Simulation summary

At the RPBE level, PbSi (Pm-3m) (remark: doubtful: it includes the strain energy of another functional's geometry) shows a relative total energy (I-4m2 phase taken as zero) of 47.09 meV/atom.